Formula & System & Method & Bader charge of Co (ground state) [e] & Bader charge of Co (with the core hole, counting its charge) [e] & Local spin moment of Co (ground state) [μB] & Local spin moment of Co (with the core hole) [μB] \\
\hline
pristine cobalt (0001) substrate & surface Co atom (bonded to 9 Co, and to Cl of the adsorbate; 0.1 Å above the adsorbate-free surface's top heavy atom; one of 4 alike) beside intact adsorbed TaCl5, adsorbed at an areal density of 1.19/nm² & r²SCAN on r²SCAN+rVV10 geometries & 0.11 & -0.01 & 1.83 & 0.49 \\